{"compound": "rhombohedral LaAlO3", "space_group": "R-3c", "system": "Au on La's site", "method": "DD-RSH-CAM", "shortest Au–O bond length, q = +2 [Å]": 1.97, "displacement of Au from the lattice site in charge state +2 [Å]": 0.80, "shortest Au–O bond length, q = +1 [Å]": 2.01, "displacement of Au from the lattice site in charge state +1 [Å]": 0.89, "shortest Au–O bond length, q = 0 [Å]": 2.03, "displacement of Au from the lattice site in charge state 0 [Å]": 0.77}
{"compound": "Aurivillius-phase Bi2O9SrTa2", "space_group": "Cmc21", "system": "Au_Bi defect", "method": "DFT-HSE06", "shortest Au–O bond length, q = +4 [Å]": 1.94, "displacement of Au from the lattice site in charge state +4 [Å]": 0.92, "shortest Au–O bond length, q = +3 [Å]": 1.93, "displacement of Au from the lattice site in charge state +3 [Å]": 0.88, "shortest Au–O bond length, q = +2 [Å]": 1.97, "displacement of Au from the lattice site in charge state +2 [Å]": 0.77}